formula & system & functional & remark & result \\
\hline
tetragonal (P42/nmc) Hf0.5Zr0.5O2 with Gd on 6.25% of the cation sites and compensating vacancies on 1.56% of the O sites & clamped to the polar phase's (111) plane at +2% biaxial strain, in its own lowest orientation, one quasi-random Hf15Zr15Gd2O63 cell & DFT (LDA) & the same calculation in r2SCAN+rVV10 missed its lab check; the tetragonal cell is distorted, and is tetragonal only on average & energy relative to the polar o-phase (Pca2_1) film 0.9 meV per formula unit \\
gas-phase Ru(C$_2$H$_4$)(CO)⁺ production via e⁻ + Ru(C$_2$H$_4$)(CO)$_2$ → Ru(C$_2$H$_4$)(CO)⁺ + CO + 2e⁻ & - & ωB97M-V//ωB97X-D3(BJ) & not checked against measurements; unsure, as CCSD(T) disagrees & minimum energy thermochemically required for the reaction at 0 K 8.52 eV \\
amorphous InGaZnO$_4$ quenched at 270 K/ps & Ga atom (bonded to 4 O; 3.93 Å from the defect) at interstitial H (charge -1; as a hydroxyl; nearest metals Ga at 2.5 Å, Ga at 2.6 Å, Zn at 2.6 Å, Ga at 2.8 Å and Zn at 2.9 Å) & DFT (r2SCAN) & not checked against measurements; a learned potential made the glass; it may ionize in a larger cell; metals trap two of the electrons, and in HSE06 such forms are almost never as stable as charge +1; without the cell's charged background, about 0.2 eV higher per unit of positive charge; with the core hole its sign may differ & initial-state Ga 1s core-level binding energy shift relative to the Ga average in the defect-free film 0.37 eV; Ga 1s BE shift (initial state only, same atom, defective minus pristine) 0.09 eV \\
a-Si$_3$N$_4$ with 4.3 NH$_2$/nm² and 4.3 NH/nm² & reaction N-H* + HfCp2Me2 → N-Hf(C5H5)Me2* + CpH (HfCp2Me2 = bis(cyclopentadienyl)dimethylhafnium), cell footprint 1.16 nm² & rev-vdW-DF2//r2SCAN+rVV10 & r2SCAN+rVV10 missed its lab check on barriers; an approximate top, which may be no true saddle; its edge-sharing tetrahedra may be unusually reactive; one patch of a glass that a learned potential made; the slab has a lower form & activation energy E$_a$ referenced to the adsorbed state 1.99 eV; transition-state energy referenced to the reactants at infinite separation 1.26 eV \\
α-cristobalite SiO2(101) with 4.9 single silanols per nm² & ordered monolayer of the aminosilane C14H16F17NSi (O-H* + R-SiMe2(NMe2) → O-SiMe2R* + HNMe2, R = 1H,1H,2H,2H-perfluorodecyl), 2.45 molecules per nm², 2 per cell & rev-vdW-DF2 & this kind of calculation missed its lab check; such tilts were far too large & avg. tail tilt vs. surface normal 47 deg \\
clean β-Ga$_2$O$_3$(010) surface & O atom (in C5HF6O2; bonded to C, and to Ga of the surface) of reacted hexafluoroacetylacetone (enol) (split into C5HF6O2 (on Ga and O) and H (on O)), surface concentration Γ = 0.73 nm⁻² & r2SCAN+rVV10 & the surface is metastable, as it has a lower form; other products may be lower & oxygen–carbon bond length 1.35 Å; O(adsorbate)-Ga(surface) bond distance 1.83 Å; perpendicular height above the outermost heavy atom of the adsorbate-free substrate 1.3 Å \\
CC(O)CHCO_ads on molybdenum (111) & - & rev-vdW-DF2 & - & shortest C-Mo distance (adsorbate C, surface Mo) 2.12 Å; shortest O-Mo distance (adsorbate O, surface Mo) 2.14 Å; longest C-C bond length in the adsorbate 1.47 Å; longest intra-adsorbate C-O bond length 1.39 Å; r(C–H) within the adsorbate 1.10 Å \\
hydroxylated monoclinic HfO2(-111), with 2.3 terminal OH and 2.3 bridging OH per nm² & N atom (bonded to 2 C, and to Hf of the surface) of intact adsorbed imidazole, coverage 0.76 per nm² & r2SCAN ΔSCF on r2SCAN+rVV10 geometries & its lab check passed, but had no case like this & N 1s core ionization energy (relative to the vacuum level of the surface with no adsorbate, calibrated using one experimental peak) 405.07 eV \\